Crystal & Space group & System & Theory & Remark & Result \\
\hline
Sr$_2$Cu & - & film with its surfaces parallel to the (110) planes, thickness of about 8 Å, with substitution of the outermost Cu by Pd & DFT (PBEsol) & - & density of states within about 0.2 eV of the Fermi level 0.627 states/eV per atom \\
Pd$_3$Bi$_2$MnO$_8$ & P-1 & antimony substitutional on bismuth ($\mathrm{Sb_{Bi}}$), substitution level 1/4 & DFT (r2SCAN) & - & lattice constant a 5.633 Å; lattice constant b 5.901 Å; lattice constant c 6.524 Å; mean distance from the doped site to its 7 nearest neighbours 2.474 Å; change in volume per atom 0.203 % \\
ScAlGe & P4/nmm & - & TM & - & density of states within about 0.4 eV of the Fermi level 0.498 states/eV per atom \\
Ti$_2$Co$_3$Al$_3$ & P4mm & lead substitutional on aluminum ($\mathrm{Pb_{Al}}$) (12-fold site), substitution level 1/12 & DFT (LDA) & doubtful: it includes the strain energy of another functional's geometry & substitution energy 1.7 eV \\
Hf$_2$N$_2$O & I4/mmm & - & hybrid DFT (HSE06) & - & lattice constant a 3.971 Å; lattice constant c 10.82 Å; density 7.800 g/cm³; mean distance to the nearest neighbour 2.013 Å; mean distance from Hf to its 5 nearest neighbours 2.091 Å \\
SrCaCuN & Cmcm & - & DFT (r2SCAN) & - & formation energy -0.5 eV per atom \\
Ca4SnP & P4/mmm & Ga substituting for Sn, 1 in 4 & DFT (r2SCAN) & - & lattice constant a 5.076 Å; lattice constant c 7.131 Å; mean distance from the doped site to its 8 nearest neighbours 3.053 Å; change in volume per atom -0.756 % \\
TaMoIr3Co3 & Amm2 & - & vdW-DF-cx & doubtful: the result may owe much to the strain of another method's geometry & density of states within about 0.4 eV of the Fermi level 0.777 states/eV per atom \\